{"formula": "Ca2MoO6Zn", "sg": "P21/c, No. 14", "xc": "r2SCAN meta-GGA", "electric field gradient V_zz at Ca [×10²¹ V/m²]": -2.12, "EFG asymmetry (Ca)": 0.24, "Ca quadrupolar coupling magnitude [MHz]": 2.09, "highest pure quadrupole resonance frequency of calcium [MHz]": 0.446, "electric field gradient V_zz at Zn [×10²¹ V/m²]": -1.32, "EFG asymmetry (Zn)": 0.28}
{"formula": "CuMgO7P2", "sg": "P-1, No. 2", "xc": "r²SCAN+U", "electric field gradient V_zz at Cu [×10²¹ V/m²]": -17.6, "EFG asymmetry (Cu)": 0.36, "Cu quadrupolar coupling magnitude [MHz]": 93.4, "highest pure quadrupole resonance frequency of copper [MHz]": 47.7, "electric field gradient V_zz at Mg [×10²¹ V/m²]": 1.24, "EFG asymmetry (Mg)": 0.47}
{"formula": "BaCuTe3Y", "sg": "P21/m, No. 11", "xc": "r²SCAN+rVV10", "electric field gradient V_zz at Cu [×10²¹ V/m²]": 1.41, "EFG asymmetry (Cu)": 0.22, "Cu quadrupolar coupling magnitude [MHz]": 7.51, "highest pure quadrupole resonance frequency of copper [MHz]": 3.78}
{"formula": "Ag2BaO4Si", "sg": "I-42m, No. 121", "xc": "r2SCAN meta-GGA", "electric field gradient V_zz at Si [×10²¹ V/m²]": 0.131, "EFG asymmetry (Si)": 0.00, "electric field gradient V_zz at O [×10²¹ V/m²]": -4.69, "EFG asymmetry (O)": 0.40, "O quadrupolar coupling magnitude [MHz]": 2.90, "highest pure quadrupole resonance frequency of oxygen [MHz]": 0.846}
{"formula": "La2O6S", "sg": "C2/c, No. 15", "xc": "r2SCAN meta-GGA", "electric field gradient V_zz at La [×10²¹ V/m²]": 4.15, "EFG asymmetry (La)": 0.75, "La quadrupolar coupling magnitude [MHz]": 20.7, "highest pure quadrupole resonance frequency of lanthanum [MHz]": 4.16, "electric field gradient V_zz at S [×10²¹ V/m²]": 0.79, "EFG asymmetry (S)": 0.30}
{"formula": "Pt5Ti6Zn", "sg": "C2/m, No. 12", "xc": "r2SCAN meta-GGA", "electric field gradient V_zz at Zn [×10²¹ V/m²]": -2.91, "EFG asymmetry (Zn)": 0.42, "Zn quadrupolar coupling magnitude [MHz]": 8.58, "highest pure quadrupole resonance frequency of zinc [MHz]": 2.49}
{"formula": "MgZn4Al", "sg": "Immm", "xc": "r2SCAN meta-GGA", "electric field gradient V_zz at Mg [×10²¹ V/m²]": -0.15, "EFG asymmetry (Mg)": 0.17, "Mg quadrupolar coupling magnitude [MHz]": 0.721, "highest pure quadrupole resonance frequency of magnesium [MHz]": 0.215, "electric field gradient V_zz at Zn [×10²¹ V/m²]": 4.73, "EFG asymmetry (Zn)": 0.05}
{"formula": "Ca2MnTaO6", "sg": "P21/m", "xc": "r²SCAN+U", "electric field gradient V_zz at Mn [×10²¹ V/m²]": -3.28, "EFG asymmetry (Mn)": 0.42, "Mn quadrupolar coupling magnitude [MHz]": 26.1, "highest pure quadrupole resonance frequency of manganese [MHz]": 7.59, "electric field gradient V_zz at Ta [×10²¹ V/m²]": -20.1, "EFG asymmetry (Ta)": 0.38}
{"formula": "AuCu4Zn8", "sg": "I4/mmm, No. 139", "xc": "r2SCAN meta-GGA", "electric field gradient V_zz at Cu [×10²¹ V/m²]": -3.96, "EFG asymmetry (Cu)": 0.32, "Cu quadrupolar coupling magnitude [MHz]": 21.1, "highest pure quadrupole resonance frequency of copper [MHz]": 10.7}
{"formula": "Au2Ba6N", "sg": "P21/c, No. 14", "xc": "r2SCAN meta-GGA", "electric field gradient V_zz at N [×10²¹ V/m²]": 0.72, "EFG asymmetry (N)": 0.88, "N quadrupolar coupling magnitude [MHz]": 0.355, "highest pure quadrupole resonance frequency of nitrogen [MHz]": 0.344}
{"formula": "Mg2FeRh5B2", "sg": "P4/mbm", "xc": "r2SCAN meta-GGA", "electric field gradient V_zz at B [×10²¹ V/m²]": 0.31, "EFG asymmetry (B)": 0.38, "B quadrupolar coupling magnitude [MHz]": 0.307, "highest pure quadrupole resonance frequency of boron [MHz]": 0.157}
{"formula": "Ni2RuTa", "sg": "I4/mmm, No. 139", "xc": "r2SCAN meta-GGA", "electric field gradient V_zz at Ta [×10²¹ V/m²]": -1.02, "EFG asymmetry (Ta)": 0.00, "Ta quadrupolar coupling magnitude [MHz]": 78.0, "highest pure quadrupole resonance frequency of tantalum [MHz]": 16.7, "electric field gradient V_zz at Ni [×10²¹ V/m²]": -2.99, "EFG asymmetry (Ni)": 0.00}
{"formula": "Ag2PdZn9", "sg": "P-1, No. 2", "xc": "r2SCAN meta-GGA", "electric field gradient V_zz at Pd [×10²¹ V/m²]": -1.93, "EFG asymmetry (Pd)": 0.85, "Pd quadrupolar coupling magnitude [MHz]": 30.8, "highest pure quadrupole resonance frequency of palladium [MHz]": 8.35, "electric field gradient V_zz at Ag [×10²¹ V/m²]": 2.02, "EFG asymmetry (Ag)": 0.74}
{"formula": "O5PoSrZn", "sg": "C2/c, No. 15", "xc": "r2SCAN meta-GGA", "electric field gradient V_zz at Sr [×10²¹ V/m²]": 12.9, "EFG asymmetry (Sr)": 0.06, "Sr quadrupolar coupling magnitude [MHz]": 95.1, "highest pure quadrupole resonance frequency of strontium [MHz]": 15.8, "electric field gradient V_zz at Zn [×10²¹ V/m²]": 2.87, "EFG asymmetry (Zn)": 0.19}
{"formula": "Ni2SSe", "sg": "Cmm2, No. 35", "xc": "r2SCAN meta-GGA", "electric field gradient V_zz at Se [×10²¹ V/m²]": 5.93, "EFG asymmetry (Se)": 0.07, "electric field gradient V_zz at S [×10²¹ V/m²]": 2.89, "EFG asymmetry (S)": 0.07, "S quadrupolar coupling magnitude [MHz]": 4.84, "highest pure quadrupole resonance frequency of sulfur [MHz]": 2.42}
{"formula": "Cu2H3O10RbSe2", "sg": "C2/m, No. 12", "xc": "r²SCAN+U", "electric field gradient V_zz at Rb [×10²¹ V/m²]": -2.08, "EFG asymmetry (Rb)": 0.46, "Rb quadrupolar coupling magnitude [MHz]": 6.70, "highest pure quadrupole resonance frequency of rubidium [MHz]": 3.46, "electric field gradient V_zz at Cu [×10²¹ V/m²]": -20.2, "EFG asymmetry (Cu)": 0.32}
{"formula": "Se8Ta2Te", "sg": "I422, No. 97", "xc": "r²SCAN+rVV10", "electric field gradient V_zz at Te [×10²¹ V/m²]": 54.4, "EFG asymmetry (Te)": 0.00}
{"formula": "NiSb2V", "sg": "Pnma, No. 62", "xc": "r2SCAN meta-GGA", "electric field gradient V_zz at V [×10²¹ V/m²]": 1.44, "EFG asymmetry (V)": 0.07, "V quadrupolar coupling magnitude [MHz]": 1.81, "highest pure quadrupole resonance frequency of vanadium [MHz]": 0.387, "electric field gradient V_zz at Ni [×10²¹ V/m²]": 1.96, "EFG asymmetry (Ni)": 0.81}
{"formula": "Al3Ga2Mg2", "sg": "C2/m, No. 12", "xc": "r2SCAN meta-GGA", "electric field gradient V_zz at Mg [×10²¹ V/m²]": -0.84, "EFG asymmetry (Mg)": 0.26, "Mg quadrupolar coupling magnitude [MHz]": 4.03, "highest pure quadrupole resonance frequency of magnesium [MHz]": 1.19, "electric field gradient V_zz at Ga [×10²¹ V/m²]": 2.38, "EFG asymmetry (Ga)": 0.64}
{"formula": "Co3Ir3Mo2", "sg": "P-6m2, No. 187", "xc": "r2SCAN meta-GGA", "electric field gradient V_zz at Co [×10²¹ V/m²]": -1.92, "EFG asymmetry (Co)": 0.64, "Co quadrupolar coupling magnitude [MHz]": 19.5, "highest pure quadrupole resonance frequency of cobalt [MHz]": 4.00}
{"formula": "CuGe2LaPt", "sg": "I-4m2, No. 119", "xc": "r2SCAN meta-GGA", "electric field gradient V_zz at La [×10²¹ V/m²]": -1.29, "EFG asymmetry (La)": 0.00, "La quadrupolar coupling magnitude [MHz]": 6.43, "highest pure quadrupole resonance frequency of lanthanum [MHz]": 1.38, "electric field gradient V_zz at Cu [×10²¹ V/m²]": 0.23, "EFG asymmetry (Cu)": 0.00}
{"formula": "LaSr3", "sg": "P63/mmc, No. 194", "xc": "r2SCAN meta-GGA", "electric field gradient V_zz at Sr [×10²¹ V/m²]": -1.07, "EFG asymmetry (Sr)": 0.50, "Sr quadrupolar coupling magnitude [MHz]": 7.93, "highest pure quadrupole resonance frequency of strontium [MHz]": 1.29, "electric field gradient V_zz at La [×10²¹ V/m²]": 2.05, "EFG asymmetry (La)": 0.00}
{"formula": "O5Pa2Se2Sr2", "sg": "I4/mmm, No. 139", "xc": "r2SCAN meta-GGA", "electric field gradient V_zz at Se [×10²¹ V/m²]": 5.78, "EFG asymmetry (Se)": 0.00}
{"formula": "LaMgP2Pd2", "sg": "P-3m1, No. 164", "xc": "r2SCAN meta-GGA", "electric field gradient V_zz at La [×10²¹ V/m²]": 0.67, "EFG asymmetry (La)": 0.00, "La quadrupolar coupling magnitude [MHz]": 3.34, "highest pure quadrupole resonance frequency of lanthanum [MHz]": 0.716, "electric field gradient V_zz at Mg [×10²¹ V/m²]": 0.25, "EFG asymmetry (Mg)": 0.00}